Crystal, Case, Theory, Remark, Result
gaseous TaF5, "N2 bath gas at 100 Pa, reactant at 10 Pa", r2SCAN-D4//PBE0-D3(BJ), not checked against measurements, log₁₀ of the equilibrium monomer fraction on a formula-unit basis at 100 °C -1.0; log₁₀ of the equilibrium monomer fraction on a formula-unit basis at 200 °C 0.0; log₁₀ of the equilibrium monomer fraction on a formula-unit basis at 300 °C 0.0; log₁₀ of the equilibrium monomer fraction on a formula-unit basis at 400 °C 0.0
the intermediate in the aqueous cleavage of the Si-C bond of Si(OH)2F-CH3 (a cluster model of a low-k organosilicate) by F⁻, "3 further explicit waters, etchant at 1 mol/L, associative path; at this point: adduct", B3LYP-D4/C-PCM, -, Si–C distance to the leaving group 1.872 Å
isolated neutral P–As atom pair, "lowest-energy state found, with respect to the isolated atoms", scalar-relativistic PBE0, not checked against measurements, V(r = 0.2 Å) 9351.7 eV; V(r = 0.25 Å) 5824.8 eV; V(r = 0.3 Å) 3771.7 eV; V(r = 0.35 Å) 2550.9 eV; V(r = 0.4 Å) 1800.6 eV; V(r = 0.45 Å) 1320.4 eV
clean Ru(0001) surface, "HfCl4 adsorbed on a full inhibitor layer of trichloro(propyl)silane (bound by Si(nPr)Cl3 → SiC3H7Cl* + 2 Cl*; 1.3 per nm²), less one molecule per cell,, supercell area 1.57 nm², p_gas = 10 Pa", transition-state theory on r2SCAN+rVV10, not checked against measurements; with estimated vibrations, "common logarithm of the fraction of sites occupied by the intact molecule at equilibrium at 250 °C, disregarding reactions 0.0"